Simulation summary

Compound & Case & Theory & Remark & Ground-state q$_{Bader}$(Ru) [e] & q$_{Bader}$(Ru) with the core hole (hole charge included) [e] \\
\hline
Ru(0001), with a quarter layer of O in hcp hollows (2×2) & surface Ru atom (bonded to 9 Ru, and to Cl of the adsorbate; 1.2 Å below the adsorbate-free surface's top heavy atom) beside intact adsorbed SiH3Cl, coverage 0.99 per nm² & r2SCAN on r2SCAN+rVV10 geometries & at best metastable, as a reacted form is lower & 0.06 & -0.22 \\